DFT results

InOCl [Pmmn], (001) surface, against: CdTe by r2SCAN+rVV10 → IP from the functional used for the slab 8.08 eV, EA (slab functional) 5.05 eV
CuAlTeSe(101) [I212121, orthorhombic] by r2SCAN+rVV10 → IP from the functional used for the slab 5.23 eV, EA (slab functional) 4.04 eV
CdAl2O(BO3)2(01-12) [R32, rhombohedral] by r2SCAN+rVV10 → IP from the functional used for the slab 6.48 eV, EA (slab functional) 2.22 eV
Be2Al2SnO7(10-14) [R32, rhombohedral] by r2SCAN+rVV10 → IP from the functional used for the slab 8.58 eV, EA (slab functional) 5.14 eV
Al2SbAs(110) [I-42d, tetragonal] by r2SCAN+rVV10 → IP from the functional used for the slab 5.30 eV, EA (slab functional) 3.78 eV